Y4In3GaAl8 (space group I4/mmm); HSE; density of electronic states g(E) within roughly 0.4 eV on either side of the Fermi level: 0.310 states/eV per atom; excess enthalpy over a mechanical mixture of P4/mmm YGaAl2 and P4/mmm YInAl2: 3.407 meV per atom
Fe3PtNi4 (space group R-3m); r²SCAN; lattice parameter a: 5.110 Å; unit-cell parameter c: 12.56 Å
Mg1 Sn1 Ti2 (space group P4/mmm, tetragonal), Pb substitutional on Mg, 1 in 8; r²SCAN; lattice parameter a: 4.186 Å; unit-cell parameter c: 4.293 Å; ⟨dNN⟩ (dopant site, 12-fold coordination): 3.013 Å; atomic volume change ΔΩ/Ω0: 0.847 %
Co1 Cr1 Rh2 (space group I4/mmm, tetragonal), (100) facet, 3.7 Å film; PBEsol+DMFT; highest long-lived on-site d-electron moment in the paramagnetic (PM) phase: 4.329 Bohr magnetons; largest unscreened (instantaneous) d-shell local moment: 4.423 Bohr magnetons
distrontium copper trioxide (space group Immm, orthorhombic), Ir substitutional on Sr, 1 in 10; vdW-DF3-opt2; density of electronic states g(E) within roughly 0.4 eV on either side of the Fermi level: 0.293 states/eV per atom
Ti4In (space group Immm), (010) surface, 7.8 Å film; TASK; E_vac − EF: 3.13 eV
Au1 Ca2 Sr1 (space group P4mm, tetragonal), (110) facet, 10.6 Å film; HSE12s+SOC (remark: doubtful: it includes the strain energy of another functional's geometry); surface energy σ: 0.47 J/m2
Co2 Ge2 Nb1 (space group I4/mmm, tetragonal); HSE; bulk modulus K: 204 GPa